DFT results

| compound | symmetry | system | functional | surface energy γ [J m-2] |
|---|---|---|---|---|
| NiAs-type titanium arsenide(20-21) | - | - | r2SCAN | 1.45 |
| CaRh2O4 | Pnma | (100) surface | r2SCAN+rVV10 | 1.73 |
| MgSb4O8(1 0 0) | P1 | - | r2SCAN | 0.33 |
| nickel rhodium silicide (Ni3RhSi8) | Pm-3m | (2 2 1) face, NSP calculation | r2SCAN | 1.33 |